clean hexagonal La<sub>2</sub>O<sub>3</sub>(0001) slab, ordered monolayer of the carboxylic acid C9H18O2 (R-COOH → RCOO* + H*, R = octyl, H* on a surface anion), 4.99 molecules per nm², 2 per cell by BEEF-vdW on rev-vdW-DF2 geometries (remark: not checked against measurements; includes a rearrangement of the surface) → average reaction energy per adsorbate (uncoated surface and gas as reference, negative = favourable) -1.61 eV
bare Ta(110) surface, ordered monolayer of the phosphonic acid C6H2F5O3P (R-PO(OH)2 → RPO3H* + ½ H2, R = pentafluorophenyl), 3.26 molecules per nm², 2 per cell by rev-vdW-DF2 (remark: not checked against measurements) → average reaction energy per adsorbate (uncoated surface and gas as reference, negative = favourable) -3.59 eV, grafting energy per unit area from the vapour onto the ungrafted surface (negative = favourable) -11.7 eV/nm², work function of the surface without the monolayer 4.96 eV
bare Ir(111) surface, ordered monolayer of the thiol C2H6S (R-SH → RS* + ½ H2, R = ethyl), 5.24 molecules per nm², 1 per cell by BEEF-vdW on rev-vdW-DF2 geometries (remark: not checked against measurements; a thicker slab probably binds a little more strongly) → average reaction energy per adsorbate (uncoated surface and gas as reference, negative = favourable) -1.32 eV
bare ZnO(10-10) in the wurtzite structure, ordered monolayer of the carboxylic acid C13H23F3O2 (R-COOH → RCOO* + H*, R = 12,12,12-trifluorododecyl, H* on a surface anion), 2.39 molecules per nm², 2 per cell by r2SCAN+rVV10 on rev-vdW-DF2 geometries (remark: not checked against measurements) → average reaction energy per adsorbate (uncoated surface and gas as reference, negative = favourable) -3.42 eV
bare AlN(10-10), ordered monolayer of the phosphonic acid C11H25O4P (R-PO(OH)2 → RPO3H* + H*, R = 11-hydroxyundecyl, H* on a surface anion), 3.24 molecules per nm², 1 per cell by BEEF-vdW on rev-vdW-DF2 geometries (remark: not checked against measurements; protons moved, so the layer isn't quite the equation's product) → average reaction energy per adsorbate (uncoated surface and gas as reference, negative = favourable) -7.03 eV
bare tetragonal SrTiO3(001), TiO2-ended, ordered monolayer of the alcohol C12H26O (R-OH → RO* + H*, R = dodecyl, H* on a surface anion), 4.95 molecules per nm², 3 per cell by rev-vdW-DF2 (remark: not checked against measurements; protons moved, so the layer isn't quite the equation's product) → average reaction energy per adsorbate (uncoated surface and gas as reference, negative = favourable) -2.26 eV, grafting energy per unit area from the vapour onto the ungrafted surface (negative = favourable) -11.2 eV/nm²
bare Ni(111) surface, ordered monolayer of the amine C10H6F17N (R-NH2 → RNH2*, R = 1H,1H,2H,2H-perfluorodecyl), 3.21 molecules per nm², 1 per cell by rev-vdW-DF2 (remark: not checked against measurements) → average reaction energy per adsorbate (uncoated surface and gas as reference, negative = favourable) -1.66 eV, grafting energy per unit area from the vapour onto the ungrafted surface (negative = favourable) -5.3 eV/nm², work function of the surface without the monolayer 5.38 eV
bare Ru(0001), ordered monolayer of the phosphonic acid C18H39O3P (R-PO(OH)2 → RPO3H* + ½ H2, R = octadecyl), 4.54 molecules per nm², 2 per cell by rev-vdW-DF2 (remark: not checked against measurements) → average reaction energy per adsorbate (uncoated surface and gas as reference, negative = favourable) -3.56 eV, grafting energy per unit area from the vapour onto the ungrafted surface (negative = favourable) -16.1 eV/nm², work function of the surface without the monolayer 5.34 eV